Relaxed structures from a DFT study of Co substituting for Ti at the coincidence interface of C54 TiSi2(001) with Si-terminated 3C-SiC(111)

They can include metastable forms and reference structures, such as a clean host or a free molecule. Learned potentials proposed many of the starting structures, and made any amorphous part.

A periodic cell (C28CoSi70Ti20), relaxed in r2SCAN with the first 23 atoms held:
119
Lattice="7.1153 4.1324 0 -7.1577 4.1324 0 -0.29 -1.2874 25.1803" pbc="T T T"
Si -1.06 2.913 21.237
Si 0.956 5.28 21.221
Si -0.024 -0.039 21.256
Si 2.013 2.316 21.264
Si -4.133 3.515 21.3
Si 4.022 4.667 21.301
Si -2.12 5.855 21.264
C 3.356 1.147 21.791
C 0.277 1.771 21.862
C -2.76 2.281 21.937
C -5.852 2.922 21.937
C 5.426 3.492 21.93
C 2.333 4.121 21.936
C -0.731 4.649 21.858
Ti -1.344 1.059 23.666
Si -1.376 4.418 23.725
Si 1.046 -0.406 23.824
Si 0.933 2.021 23.757
Si 5.71 2.688 23.832
Si -3.173 2.805 23.844
Si 2.775 3.618 23.831
Ti 0.907 5.341 23.764
Ti 3.352 1.139 23.972
Ti 0.068 4.514 0.63
Ti 4.753 4.531 0.745
Si 0.128 1.774 0.785
Si -2.319 3.02 0.75
Ti -4.604 4.489 0.754
Si 2.487 5.982 0.763
Si 0.01 7.256 0.809
Si 2.395 3.093 0.9
Si -2.267 5.943 0.901
Ti 0.086 0.389 2.938
Si -2.244 1.768 2.933
Si 2.477 1.754 2.937
Si -4.738 3.132 2.932
Si 0.024 3.137 2.875
Si 4.803 3.158 2.94
Ti -2.314 4.486 2.92
Ti 2.432 4.552 2.937
Si 0.093 5.902 2.885
Ti 1.262 2.48 5.041
Si -1.067 3.892 5.046
Si -1.129 1.081 5.054
Ti -3.483 2.489 5.063
Si -5.833 3.854 5.072
Si 3.66 3.872 5.066
Si -3.534 5.215 5.066
Si 1.21 5.225 5.077
Ti -1.127 6.602 5.055
Si 1.247 1.065 7.166
Ti -1.133 2.495 7.164
Ti 3.643 2.493 7.21
Si -3.475 3.898 7.217
Si 1.288 3.884 7.169
Si 6.055 3.884 7.175
Si -1.215 5.212 7.21
Si 3.584 5.229 7.181
Ti 1.225 6.613 7.269
Si 0.163 1.941 9.204
Ti 0.089 4.546 9.321
Ti 4.829 4.572 9.27
Si -2.336 3.133 9.372
Si 2.394 3.146 9.381
Ti -4.723 4.545 9.394
Si 2.514 5.907 9.385
Si -2.28 6.04 9.376
Si -0.084 7.245 9.427
Si 0.451 0.578 11.145
Co -2.254 4.653 11.15
Si -2.459 1.581 11.437
Si 3.107 1.983 11.396
Si -0.215 3.145 11.445
Si -4.234 3.186 11.504
Ti 2.349 4.443 11.634
Si 0.027 5.671 11.556
Ti 5.428 3.32 11.764
Si -2.109 5.678 13.641
Si 0.019 -0.088 13.704
Si 2.045 2.268 13.655
Si -0.998 2.872 13.719
Si 4.086 4.69 13.699
Si -4.148 3.455 13.788
Si 0.916 5.288 13.771
C 5.402 3.414 14.24
C 2.342 4.081 14.246
C 0.344 1.678 14.327
C -2.721 2.309 14.362
C -5.83 2.88 14.417
C -0.731 4.623 14.403
C -3.794 5.221 14.378
Si 0.326 1.694 16.228
Si -2.741 2.3 16.246
Si 5.399 3.455 16.183
Si 2.338 4.074 16.199
Si -5.823 2.89 16.277
Si -0.738 4.65 16.265
Si -3.789 5.245 16.251
C -1.383 1.097 16.827
C 3.699 2.898 16.826
C 0.645 3.476 16.839
C 1.677 0.526 16.883
C -4.446 1.698 16.852
C -2.432 4.067 16.881
C -0.407 6.429 16.862
Si -1.392 1.114 18.735
Si 3.698 2.902 18.741
Si 0.635 3.479 18.735
Si -0.412 6.448 18.747
Si 1.677 0.539 18.768
Si -4.442 1.708 18.751
Si -2.438 4.077 18.763
C -1.077 2.889 19.346
C -0.026 -0.048 19.369
C 1.993 2.326 19.361
C -4.13 3.466 19.388
C 4.034 4.661 19.388
C 0.963 5.26 19.354
C -2.094 5.859 19.363

A periodic cell (C28CoSi70Ti20), relaxed in r2SCAN with the first 23 atoms held:
119
Lattice="7.1153 4.1324 0 -7.1577 4.1324 0 -0.29 -1.2874 25.1803" pbc="T T T"
Si -1.06 2.913 21.237
Si 0.956 5.28 21.221
Si -0.024 -0.039 21.256
Si 2.013 2.316 21.264
Si -4.133 3.515 21.3
Si 4.022 4.667 21.301
Si -2.12 5.855 21.264
C 3.356 1.147 21.791
C 0.277 1.771 21.862
C -2.76 2.281 21.937
C -5.852 2.922 21.937
C 5.426 3.492 21.93
C 2.333 4.121 21.936
C -0.731 4.649 21.858
Ti -1.344 1.059 23.666
Si -1.376 4.418 23.725
Si 1.046 -0.406 23.824
Si 0.933 2.021 23.757
Si 5.71 2.688 23.832
Si -3.173 2.805 23.844
Si 2.775 3.618 23.831
Ti 0.907 5.341 23.764
Ti 3.352 1.139 23.972
Ti 0.054 4.497 0.627
Si -2.335 3.004 0.747
Ti 4.74 4.516 0.741
Si 0.114 1.758 0.786
Ti -4.618 4.473 0.755
Si 2.475 5.966 0.765
Si -0.004 7.239 0.806
Si 2.384 3.081 0.9
Si -2.279 5.928 0.899
Ti 0.063 0.365 2.936
Si 2.443 1.735 2.936
Si -2.27 1.754 2.923
Si -4.768 3.109 2.934
Si 0.002 3.116 2.873
Si 4.778 3.139 2.932
Ti -2.338 4.469 2.916
Ti 2.402 4.535 2.942
Si 0.074 5.884 2.886
Si -1.168 1.04 5.037
Si -1.1 3.873 5.027
Si -3.563 5.18 5.048
Ti -3.509 2.448 5.062
Ti 1.228 2.447 5.05
Si -5.872 3.804 5.078
Si 3.626 3.832 5.059
Si 1.169 5.199 5.096
Ti -1.174 6.572 5.051
Ti -1.132 2.467 7.11
Si 1.177 1.018 7.165
Ti 3.57 2.448 7.192
Si -3.559 3.84 7.182
Si 1.269 3.851 7.196
Si 6.008 3.875 7.181
Si -1.24 5.216 7.211
Si 3.553 5.162 7.179
Ti 1.155 6.578 7.312
Co 4.834 4.639 9.036
Si 0.066 1.786 9.202
Si -2.359 3.085 9.18
Ti -0.004 4.469 9.337
Si 2.459 5.729 9.345
Si 2.271 3.029 9.378
Ti -4.767 4.469 9.408
Si -2.408 5.956 9.362
Si -0.203 7.374 9.447
Si -2.454 1.536 11.147
Si 0.561 0.47 11.337
Ti -2.307 4.31 11.344
Si 3.026 1.939 11.413
Si -0.015 2.997 11.43
Si -4.482 2.907 11.471
Ti 2.321 4.381 11.636
Si 0.153 5.681 11.558
Ti 5.403 3.228 11.654
Si 4.081 4.705 13.648
Si 0.076 -0.057 13.69
Si 2.058 2.275 13.672
Si -0.999 2.938 13.707
Si -4.095 3.469 13.746
Si -2.089 5.729 13.707
Si 0.939 5.293 13.795
C 5.437 3.458 14.2
C 0.345 1.716 14.326
C -2.701 2.305 14.334
C 2.362 4.084 14.259
C -5.79 2.898 14.41
C -0.702 4.656 14.441
C -3.782 5.239 14.404
Si 0.334 1.714 16.229
Si -2.73 2.301 16.23
Si 5.418 3.477 16.177
Si 2.354 4.08 16.202
Si -5.802 2.903 16.273
Si -0.719 4.663 16.287
Si -3.78 5.252 16.265
C -1.372 1.111 16.826
C -4.432 1.707 16.85
C 3.72 2.909 16.825
C 1.683 0.538 16.886
C 0.66 3.486 16.851
C -2.421 4.069 16.881
C -0.393 6.447 16.861
Si -1.386 1.121 18.736
Si -4.434 1.715 18.75
Si 3.709 2.908 18.741
Si 0.644 3.484 18.741
Si -0.404 6.458 18.747
Si 1.681 0.545 18.77
Si -2.433 4.078 18.763
C -1.07 2.893 19.349
C -0.022 -0.041 19.371
C 2.002 2.332 19.362
C -4.125 3.471 19.389
C 4.04 4.666 19.389
C 0.97 5.267 19.355
C -2.086 5.862 19.361

A periodic cell (C28CoSi70Ti20), relaxed in r2SCAN with the first 23 atoms held:
119
Lattice="7.1153 4.1324 0 -7.1577 4.1324 0 -0.29 -1.2874 25.1803" pbc="T T T"
Si -1.06 2.913 21.237
Si 0.956 5.28 21.221
Si -0.024 -0.039 21.256
Si 2.013 2.316 21.264
Si -4.133 3.515 21.3
Si 4.022 4.667 21.301
Si -2.12 5.855 21.264
C 3.356 1.147 21.791
C 0.277 1.771 21.862
C -2.76 2.281 21.937
C -5.852 2.922 21.937
C 5.426 3.492 21.93
C 2.333 4.121 21.936
C -0.731 4.649 21.858
Ti -1.344 1.059 23.666
Si -1.376 4.418 23.725
Si 1.046 -0.406 23.824
Si 0.933 2.021 23.757
Si 5.71 2.688 23.832
Si -3.173 2.805 23.844
Si 2.775 3.618 23.831
Ti 0.907 5.341 23.764
Ti 3.352 1.139 23.972
Ti 0.013 4.418 0.624
Si -2.368 2.938 0.737
Ti -4.651 4.402 0.749
Ti 4.706 4.444 0.743
Si 0.087 1.683 0.785
Si 2.436 5.896 0.768
Si -0.032 7.161 0.801
Si 2.355 3.002 0.892
Si -2.309 5.851 0.901
Ti 0.032 0.266 2.931
Si -2.298 1.65 2.929
Si 2.42 1.637 2.932
Si -4.795 3.014 2.925
Si -0.026 3.013 2.866
Si 4.749 3.039 2.93
Ti -2.366 4.368 2.919
Ti 2.383 4.43 2.929
Si 0.042 5.776 2.879
Si -1.237 0.863 5.04
Ti 1.161 2.264 5.041
Si -1.167 3.661 5.041
Si 1.116 5.003 5.049
Ti -1.222 6.396 5.038
Ti -3.579 2.261 5.056
Si -5.929 3.648 5.058
Si 3.569 3.657 5.055
Si -3.626 5.01 5.054
Si 1.127 0.817 7.181
Ti -1.204 2.233 7.162
Ti 3.517 2.257 7.195
Si -3.593 3.629 7.197
Si 1.166 3.65 7.17
Si 5.938 3.641 7.188
Si -1.251 4.984 7.154
Si 3.493 4.967 7.178
Ti 1.132 6.369 7.213
Si -2.47 2.784 9.249
Si -2.453 5.529 9.221
Si 0.054 1.555 9.292
Ti -0.099 4.232 9.349
Si 2.337 5.572 9.32
Si -0.148 7.01 9.301
Si 2.19 2.885 9.358
Ti 4.667 4.161 9.351
Ti -4.8 4.28 9.399
Co -1.51 6.438 11.08
Si -0.365 0.22 11.336
Si 3.347 2.061 11.28
Si -2.595 1.447 11.429
Ti -2.431 4.076 11.381
Si -4.606 2.796 11.453
Si -0.043 2.903 11.488
Si 0.29 5.495 11.538
Ti 2.304 4.264 11.686
Si 2.055 2.384 13.64
Si -2.024 5.952 13.598
Si 0.002 0.065 13.723
Si -1.004 3.03 13.744
Si -4.073 3.567 13.735
Si 4.126 4.806 13.711
Si 0.951 5.372 13.819
C 0.358 1.813 14.345
C 5.43 3.574 14.325
C 2.378 4.183 14.259
C -3.746 5.36 14.318
C -2.706 2.414 14.391
C -5.798 3.008 14.36
C -0.713 4.774 14.414
Si 0.338 1.786 16.239
Si 5.416 3.557 16.222
Si 2.358 4.147 16.206
Si -3.765 5.336 16.222
Si -2.727 2.383 16.263
Si -5.8 2.981 16.255
Si -0.723 4.749 16.273
C -4.436 1.776 16.848
C 3.714 2.972 16.839
C 0.657 3.561 16.846
C 1.699 0.608 16.866
C -1.367 1.189 16.857
C -2.419 4.152 16.88
C -0.382 6.517 16.87
Si -1.382 1.167 18.747
Si 3.705 2.945 18.745
Si 0.642 3.528 18.739
Si 1.689 0.585 18.76
Si -4.436 1.755 18.75
Si -2.431 4.129 18.762
Si -0.396 6.498 18.75
C -0.015 -0.005 19.372
C 1.999 2.366 19.363
C -1.071 2.935 19.353
C -4.122 3.507 19.386
C 4.04 4.701 19.39
C 0.973 5.301 19.36
C -2.083 5.902 19.365

A periodic cell (C28CoSi70Ti20), relaxed in r2SCAN with the first 23 atoms held:
119
Lattice="7.1153 4.1324 0 -7.1577 4.1324 0 -0.29 -1.2874 25.1803" pbc="T T T"
Si -1.06 2.913 21.237
Si 0.956 5.28 21.221
Si -0.024 -0.039 21.256
Si 2.013 2.316 21.264
Si -4.133 3.515 21.3
Si 4.022 4.667 21.301
Si -2.12 5.855 21.264
C 3.356 1.147 21.791
C 0.277 1.771 21.862
C -2.76 2.281 21.937
C -5.852 2.922 21.937
C 5.426 3.492 21.93
C 2.333 4.121 21.936
C -0.731 4.649 21.858
Ti -1.344 1.059 23.666
Si -1.376 4.418 23.725
Si 1.046 -0.406 23.824
Si 0.933 2.021 23.757
Si 5.71 2.688 23.832
Si -3.173 2.805 23.844
Si 2.775 3.618 23.831
Ti 0.907 5.341 23.764
Ti 3.352 1.139 23.972
Ti 0.074 4.522 0.616
Si -2.312 3.028 0.738
Ti -4.597 4.493 0.734
Ti 4.753 4.536 0.729
Si 2.488 5.99 0.746
Si 0.126 1.781 0.767
Si 0.015 7.261 0.791
Si 2.4 3.096 0.884
Si -2.262 5.944 0.885
Si 0.031 3.146 2.849
Ti 0.091 0.396 2.905
Si -2.241 1.77 2.903
Si 2.48 1.759 2.908
Si -4.737 3.14 2.902
Si 4.814 3.168 2.909
Ti -2.311 4.494 2.899
Ti 2.436 4.559 2.901
Si 0.097 5.906 2.857
Si -1.119 1.091 5.01
Ti -3.475 2.505 5.018
Ti 1.269 2.489 5.008
Si -5.825 3.875 5.026
Si -1.063 3.909 5.011
Si 3.662 3.871 5.012
Si -3.523 5.231 5.032
Si 1.23 5.236 5.03
Ti -1.116 6.615 5.012
Si 1.26 1.075 7.142
Ti -1.114 2.503 7.101
Si 1.28 3.896 7.126
Si 6.069 3.9 7.127
Si 3.612 5.229 7.091
Ti 3.666 2.504 7.159
Si -3.48 3.907 7.182
Si -1.2 5.237 7.157
Ti 1.208 6.637 7.182
Si 0.163 1.931 9.152
Si -2.296 3.111 9.25
Ti 4.811 4.553 9.188
Si 2.543 5.99 9.204
Si 2.381 3.142 9.255
Ti 0.063 4.568 9.27
Ti -4.69 4.583 9.411
Si -2.314 5.986 9.38
Si -0.115 7.264 9.369
Co 2.482 4.604 10.944
Si 0.473 0.595 11.139
Si -2.546 1.601 11.378
Si 0.218 3.2 11.383
Ti -2.229 4.401 11.386
Si 2.929 2.221 11.455
Si -4.508 3.019 11.459
Si 0.436 5.695 11.585
Ti 5.447 3.291 11.717
Si 0.032 -0.079 13.716
Si 2.071 2.271 13.715
Si -1.041 2.919 13.694
Si 4.033 4.69 13.685
Si -2.082 5.722 13.736
Si -4.135 3.457 13.789
Si 0.938 5.238 13.824
C 5.401 3.45 14.243
C 0.326 1.698 14.312
C 2.35 4.062 14.337
C -2.741 2.298 14.374
C -5.82 2.876 14.425
C -3.786 5.214 14.424
C -0.715 4.629 14.465
Si 0.314 1.701 16.229
Si 5.396 3.466 16.201
Si 2.342 4.061 16.239
Si -2.752 2.293 16.259
Si -5.819 2.886 16.288
Si -0.733 4.643 16.305
Si -3.786 5.234 16.284
C -1.388 1.1 16.839
C 1.668 0.527 16.891
C -4.449 1.695 16.878
C 3.709 2.888 16.856
C 0.643 3.467 16.873
C -2.432 4.056 16.907
C -0.408 6.433 16.875
Si -1.394 1.114 18.743
Si 1.672 0.539 18.773
Si -4.444 1.708 18.762
Si 3.703 2.896 18.755
Si 0.633 3.472 18.751
Si -2.44 4.071 18.778
Si -0.412 6.449 18.755
C -0.028 -0.047 19.377
C 1.995 2.324 19.372
C -1.079 2.884 19.36
C -4.134 3.466 19.398
C 4.034 4.659 19.397
C 0.962 5.258 19.363
C -2.09 5.855 19.375

A periodic cell (C28CoSi70Ti20), relaxed in r2SCAN with the first 23 atoms held:
119
Lattice="7.1153 4.1324 0 -7.1577 4.1324 0 -0.29 -1.2874 25.1803" pbc="T T T"
Si -1.06 2.913 21.237
Si 0.956 5.28 21.221
Si -0.024 -0.039 21.256
Si 2.013 2.316 21.264
Si -4.133 3.515 21.3
Si 4.022 4.667 21.301
Si -2.12 5.855 21.264
C 3.356 1.147 21.791
C 0.277 1.771 21.862
C -2.76 2.281 21.937
C -5.852 2.922 21.937
C 5.426 3.492 21.93
C 2.333 4.121 21.936
C -0.731 4.649 21.858
Ti -1.344 1.059 23.666
Si -1.376 4.418 23.725
Si 1.046 -0.406 23.824
Si 0.933 2.021 23.757
Si 5.71 2.688 23.832
Si -3.173 2.805 23.844
Si 2.775 3.618 23.831
Ti 0.907 5.341 23.764
Ti 3.352 1.139 23.972
Ti 0.064 4.496 0.626
Si -2.322 3.004 0.747
Ti 4.748 4.511 0.748
Si 0.124 1.759 0.785
Ti -4.606 4.471 0.753
Si 2.483 5.964 0.763
Si 0.007 7.233 0.807
Si 2.393 3.076 0.901
Si -2.267 5.922 0.901
Ti 0.1 0.359 2.929
Si -2.238 1.742 2.928
Si 2.486 1.731 2.938
Si -4.725 3.106 2.932
Si 0.03 3.111 2.871
Si 4.819 3.129 2.943
Ti -2.305 4.464 2.923
Ti 2.443 4.524 2.942
Si 0.107 5.878 2.882
Si -1.126 1.016 5.026
Ti 1.257 2.432 5.043
Si -1.062 3.864 5.048
Ti -3.477 2.443 5.066
Si -5.827 3.808 5.057
Si 3.669 3.813 5.071
Si -3.523 5.178 5.072
Si 1.209 5.172 5.083
Ti -1.112 6.549 5.064
Ti -1.134 2.426 7.102
Si 1.284 1.016 7.152
Ti 3.669 2.441 7.245
Si 1.318 3.829 7.19
Si 6.054 3.813 7.17
Si -3.451 3.862 7.203
Si 3.574 5.17 7.168
Si -1.163 5.153 7.295
Ti 1.239 6.571 7.257
Si 0.164 1.868 9.112
Co 0.155 4.298 9.123
Ti 4.837 4.524 9.245
Si -2.311 3.064 9.252
Si 2.474 5.822 9.345
Si 2.423 3.12 9.391
Ti -4.71 4.502 9.413
Si -2.328 5.987 9.444
Si -0.051 7.297 9.457
Si 0.485 0.674 11.175
Si 0.122 3.204 11.274
Si 0.116 5.611 11.314
Si -2.379 1.683 11.411
Si 3.051 1.96 11.441
Ti -2.164 4.36 11.385
Si -4.37 2.988 11.511
Ti 2.429 4.469 11.632
Ti 5.449 3.298 11.722
Si 0.024 -0.059 13.685
Si 2.05 2.289 13.661
Si -1.086 2.941 13.673
Si 4.081 4.734 13.712
Si 0.939 5.323 13.726
Si -2.115 5.76 13.718
Si -4.128 3.483 13.782
C 2.342 4.105 14.242
C 0.311 1.736 14.265
C 5.405 3.471 14.252
C -2.744 2.329 14.406
C -5.826 2.915 14.405
C -0.707 4.673 14.388
C -3.803 5.256 14.415
Si 0.31 1.728 16.201
Si 5.398 3.489 16.195
Si 2.334 4.098 16.195
Si -2.753 2.319 16.265
Si -5.827 2.912 16.268
Si -0.728 4.675 16.257
Si -3.797 5.269 16.271
C -1.385 1.124 16.833
C 3.698 2.924 16.833
C 0.643 3.495 16.834
C 1.661 0.552 16.873
C -4.458 1.719 16.86
C -2.429 4.09 16.883
C -0.411 6.453 16.861
Si -1.391 1.129 18.738
Si 3.696 2.918 18.744
Si 0.632 3.49 18.732
Si -0.414 6.461 18.746
Si 1.668 0.553 18.762
Si -4.449 1.721 18.753
Si -2.438 4.091 18.763
C -1.078 2.9 19.349
C -0.029 -0.037 19.372
C 1.991 2.338 19.361
C -4.134 3.48 19.385
C 4.032 4.674 19.39
C 0.959 5.27 19.356
C -2.095 5.872 19.365

A periodic cell (C28CoSi70Ti20, net moment 0.7 μB), relaxed in r2SCAN with the first 23 atoms held:
119
Lattice="7.1153 4.1324 0 -7.1577 4.1324 0 -0.29 -1.2874 25.1803" pbc="T T T"
Si -1.06 2.913 21.237
Si 0.956 5.28 21.221
Si -0.024 -0.039 21.256
Si 2.013 2.316 21.264
Si -4.133 3.515 21.3
Si 4.022 4.667 21.301
Si -2.12 5.855 21.264
C 3.356 1.147 21.791
C 0.277 1.771 21.862
C -2.76 2.281 21.937
C -5.852 2.922 21.937
C 5.426 3.492 21.93
C 2.333 4.121 21.936
C -0.731 4.649 21.858
Ti -1.344 1.059 23.666
Si -1.376 4.418 23.725
Si 1.046 -0.406 23.824
Si 0.933 2.021 23.757
Si 5.71 2.688 23.832
Si -3.173 2.805 23.844
Si 2.775 3.618 23.831
Ti 0.907 5.341 23.764
Ti 3.352 1.139 23.972
Ti 0.055 4.481 0.629
Si -2.332 2.992 0.747
Ti -4.614 4.455 0.748
Ti 4.744 4.499 0.748
Si 0.12 1.741 0.785
Si 2.479 5.953 0.764
Si 0.001 7.222 0.807
Si 2.389 3.057 0.9
Si -2.275 5.906 0.9
Ti 0.09 0.342 2.935
Si -2.243 1.728 2.933
Si 2.483 1.708 2.933
Si -4.737 3.08 2.928
Si 0.026 3.087 2.875
Si 4.811 3.113 2.936
Ti -2.308 4.441 2.923
Ti 2.433 4.506 2.934
Si 0.098 5.856 2.884
Si -1.138 0.998 5.047
Ti 1.263 2.395 5.045
Si 3.652 3.789 5.048
Ti -3.498 2.414 5.071
Si -5.831 3.776 5.067
Si -1.073 3.809 5.05
Si -3.544 5.124 5.072
Si 1.201 5.142 5.073
Ti -1.136 6.516 5.056
Si 1.26 0.948 7.181
Ti -1.112 2.386 7.164
Ti 3.67 2.409 7.197
Si 1.288 3.774 7.167
Si 6.09 3.802 7.17
Si -1.21 5.111 7.201
Si 3.608 5.153 7.156
Si -3.497 3.819 7.263
Ti 1.209 6.519 7.266
Si 0.17 1.742 9.208
Ti 4.771 4.422 9.241
Co -4.716 4.588 9.232
Si -2.252 2.993 9.272
Si 2.39 3.017 9.349
Ti 0.096 4.409 9.314
Si 2.466 5.701 9.352
Si -2.339 5.857 9.406
Si -0.198 7.109 9.421
Si 0.497 0.428 11.259
Si -2.581 1.633 11.332
Si 3.113 1.916 11.407
Si 0.066 3.009 11.435
Si -4.556 3.23 11.37
Ti -2.254 4.28 11.418
Si 0.072 5.636 11.511
Ti 2.336 4.334 11.615
Ti 5.388 3.286 11.763
Si 0.008 -0.028 13.7
Si 2.031 2.333 13.665
Si -1.042 2.972 13.693
Si -4.124 3.529 13.737
Si 4.056 4.748 13.685
Si -2.115 5.762 13.729
Si 0.918 5.332 13.769
C 5.391 3.486 14.248
C 0.315 1.749 14.304
C 2.333 4.133 14.267
C -2.742 2.354 14.356
C -5.817 2.941 14.379
C -0.716 4.69 14.439
C -3.817 5.283 14.402
Si 0.313 1.739 16.219
Si -2.753 2.336 16.243
Si 5.393 3.503 16.191
Si 2.333 4.11 16.206
Si -5.82 2.932 16.258
Si -0.732 4.691 16.286
Si -3.803 5.284 16.265
C -1.391 1.139 16.828
C 3.696 2.935 16.835
C 0.643 3.508 16.849
C 1.663 0.563 16.879
C -4.455 1.735 16.852
C -2.438 4.102 16.882
C -0.406 6.474 16.86
Si -1.396 1.138 18.736
Si 3.696 2.923 18.745
Si 0.633 3.497 18.74
Si -0.411 6.473 18.746
Si 1.669 0.56 18.766
Si -4.447 1.731 18.75
Si -2.442 4.097 18.764
C -1.08 2.907 19.349
C -0.031 -0.028 19.371
C 1.992 2.343 19.363
C -4.135 3.486 19.387
C 4.03 4.68 19.389
C 0.961 5.278 19.355
C -2.094 5.878 19.363

A slab (C28CoSi70Ti20, net moment 1 μB), relaxed in r2SCAN with the first 23 atoms held:
119
Lattice="7.1153 4.1324 0 -7.1577 4.1324 0 0 0 36.32" pbc="T T F"
Si 2.013 2.316 14.02
Si -1.06 2.913 13.993
Si 0.956 5.28 13.977
Si -2.12 5.855 14.02
Si -0.066 8.226 14.012
Si -4.133 3.515 14.056
Si 4.022 4.667 14.057
C -3.802 5.279 14.547
C 0.277 1.771 14.618
C -0.731 4.649 14.614
C -2.76 2.281 14.693
C 5.426 3.492 14.686
C 2.333 4.121 14.692
C 1.263 7.054 14.693
Ti -1.344 1.059 16.422
Si 0.933 2.021 16.514
Si -1.376 4.418 16.481
Ti 0.907 5.341 16.52
Si -3.173 2.805 16.6
Si 2.775 3.618 16.587
Si -6.112 3.726 16.58
Si -1.448 6.82 16.588
Ti -3.806 5.271 16.728
Si 2.005 2.318 6.502
Si -1.057 2.916 6.504
Si -4.112 3.499 6.5
Si 4.035 4.677 6.501
Si 0.969 5.273 6.504
Si -2.089 5.854 6.5
Si -0.063 8.226 6.503
C 0.304 1.733 7.103
C -2.753 2.316 7.102
C 5.397 3.494 7.097
C 2.332 4.092 7.099
C -0.728 4.682 7.11
C -3.79 5.271 7.101
C 1.301 7.046 7.101
Si 0.304 1.729 9.001
Si -2.756 2.318 8.999
Si 5.394 3.498 8.995
Si 2.331 4.09 8.997
Si -0.733 4.682 9.002
Si -3.792 5.273 8.999
Si 1.302 7.043 9
C -1.395 1.134 9.616
C 3.695 2.912 9.617
C 0.629 3.502 9.614
C -2.433 4.091 9.619
C -5.487 4.682 9.621
C 2.664 5.857 9.62
C -0.396 6.454 9.614
Si -1.398 1.134 11.506
Si 3.695 2.909 11.511
Si 0.625 3.494 11.5
Si -2.439 4.093 11.512
Si -5.484 4.683 11.516
Si 2.671 5.859 11.511
Si -0.405 6.46 11.501
C 1.986 2.336 12.121
C -1.083 2.905 12.113
C -4.131 3.482 12.143
C 0.964 5.272 12.117
C -2.089 5.87 12.121
C -0.07 8.229 12.126
C 4.029 4.672 12.152
Ti -0.23 3.202 18.559
Si -0.167 0.465 18.716
Si -2.61 1.712 18.68
Ti -4.899 3.179 18.685
Ti 4.453 3.221 18.677
Si 2.184 4.675 18.694
Si -0.288 5.942 18.738
Si 2.099 1.777 18.828
Si -2.56 4.633 18.83
Si -0.261 1.811 20.803
Ti -2.599 3.168 20.846
Si -0.192 4.583 20.807
Ti 2.149 3.231 20.853
Si -4.972 4.568 20.867
Si 4.58 4.585 20.864
Si 2.091 5.945 20.864
Si -2.642 5.97 20.866
Ti -0.246 7.335 20.861
Ti 0.969 1.139 22.977
Si -1.368 2.532 22.972
Si 3.368 2.535 22.982
Si -3.815 3.87 22.981
Si 0.914 3.86 22.974
Si 5.683 3.868 22.978
Ti -1.421 5.26 22.97
Ti 3.333 5.262 23
Si 0.984 6.666 22.98
Ti -1.398 1.131 25.092
Si -3.772 2.533 25.129
Si 1 2.548 25.118
Si -6.207 3.859 25.114
Si -1.42 3.859 25.103
Si 3.311 3.86 25.14
Ti -3.802 5.275 25.102
Ti 0.964 5.26 25.097
Si -1.419 6.661 25.114
Si -0.272 5.904 27.139
Si -0.123 0.545 27.216
Si -2.6 1.792 27.202
Si -2.63 4.482 27.179
Si 2.079 1.786 27.265
Ti 4.514 3.109 27.332
Ti -4.982 3.244 27.33
Ti -0.234 3.178 27.331
Si 2.116 4.609 27.268
Co -1.54 5.438 28.881
Si -0.191 7.324 29.112
Si -3.894 5.173 29.241
Si 4.497 4.706 29.289
Ti -2.52 3.07 29.372
Ti 2.167 3.274 29.406
Si 2.181 5.858 29.364
Si -0.189 1.725 29.539
Si -0.118 4.105 29.868
